First-principles data

| crystal | symmetry | system | functional | vacuum work function [eV] |
|---|---|---|---|---|
| V₈N | No. 136 | (210)-oriented surface, top layer V (out of 3 V), then V, N and 3 V | DFT-r2SCAN | 4.01 |
| CrLaSb₃ | No. 57 | (100)-oriented surface, top layer 0.5 Sb (out of 2 Sb), then La | r2SCAN+rVV10 | 3.74 |